* cubic ruthenium aluminide (Pm-3m, #221), Cl bound to the Al vacancy: RPBE on rescaled r2SCAN geometries (remark: not checked against measurements; the lone vacancy reconstructs, with one Ru atom moved from its own site to a site of Al) log10 of the vacancy-to-host-atom ratio at which half of the chlorine is trapped at 100 °C -53.3, log10 of the vacancy-to-host-atom ratio at which half of the chlorine is trapped at 400 °C -29.6, log10 of the vacancy-to-host-atom ratio at which half of the chlorine is trapped at 800 °C -18.6